Q: What does r2SCAN give for Ag3Au2K [P6/mmm]?
A: The mass density is 9.65 g/cm3, the cohesion energy is 2.86 eV atom⁻¹ and the DOS at E_F is 0.229 per eV per atom.